DFT results

compound, space group, theory, result
BaAgSe2O6, "C2/c, No. 15", r²SCAN, V_zz at the Ag nucleus 5.56 ×10²¹ V/m²; Ag quadrupolar asymmetry parameter η_Q 0.46; V_zz at the Ba nucleus -8.06 ×10²¹ V/m²; Ba quadrupolar asymmetry parameter η_Q 0.26; absolute value of eQV_zz/h at the barium nucleus 46.0 MHz; Ba NQR frequency ν_NQR (highest line) 23.3 MHz
InCuY, "P-62m, No. 189", r²SCAN, D(E_F) 0.37 per eV per atom
Na2AlCO7P, "P2_1/m, No. 11", r²SCAN, valence-band separation E_v1 − E_v2 0.00 eV
Zn6Cu6La, "Immm, No. 71", r²SCAN, bulk elastic modulus 108 GPa
AmCr2NaO8, "I-4m2, No. 119", r²SCAN, 11 component of the elastic stiffness tensor in Voigt notation 142 GPa; 12 component of the elastic stiffness tensor in Voigt notation 19.9 GPa; 13 component of the elastic stiffness tensor in Voigt notation 42.6 GPa; 33 component of the elastic stiffness tensor in Voigt notation 199 GPa; 44 component of the elastic stiffness tensor in Voigt notation 28.6 GPa; 66 component of the elastic stiffness tensor in Voigt notation 7.2 GPa
CuCm2O4, "I4/mmm, No. 139", r²SCAN, cell volume per atom 13 Å^3/atom
FeZn2TeO6, "P1, No. 1", r2SCAN+U, bulk elastic modulus 168 GPa
Sc2MoRu5B2, P4/mbm, r²SCAN, R(450 nm) 57 %; R(550 nm) 58 %; R(633 nm) 56 %; R(650 nm) 56 %
Nb4ZrHf, "F-43m, No. 216", r²SCAN, absolute value of the spin moment μ_S at the Zr site (SOC included) 0.19 μB; total m_s (with SOC) 0.90 μB per formula unit
Ga2ZnPt2, "P-3m1, No. 164", r²SCAN, DOS at the Fermi level (SOC included) 0.28 per eV per atom
Zr5Ti7O24, Pc, r²SCAN, nearest-neighbour Ti–O distance 1.83 Å; nearest-neighbour Zr–O distance 1.99 Å
Cu4PdTi, "F-43m, No. 216", r²SCAN, "absorption cross section per particle volume (C_abs/V) for a small sphere immersed in water, 400 to 700 nm 11 μm²/μm³; absorption cross section per particle volume (C_abs/V) for a small sphere immersed in water, 700 to 1350 nm 5.2 μm²/μm³"